Computed values

reaction Ru(EtCp)2* → Ru(EtCp)* + (EtCp)* on Ru(0001) precovered with 1.3 (EtCp) per nm², surface cell area 1.59 nm² by rev-vdW-DF2 (remark: DFT didn't follow the whole path) -> ruthenium-carbon distance in the activated complex (bond being broken) 2.19 Å, TS imaginary mode frequency with a frozen slab (absolute value) 110 cm^-1, Bader charge on the adsorbate in the transition state (net) -0.37 e, ZPE correction to Ea,fwd -0.11 eV